Calculated properties

crystal  space group  system  functional  result
Nb3GaC2  P63/mmc  in the W3GaC2 lattice  r2SCAN-L  density of states within about 0.4 eV of the Fermi energy 0.284 states/eV per atom
Mo3VSe3Te5  P3m1  at 6 GPa  rev-vdW-DF2  density of states within about 0.4 eV of the Fermi energy 0.238 states/eV per atom; spin polarization ratio near the Fermi energy -15.30 %; highest spin moment of any atom 0.736 Bohr magnetons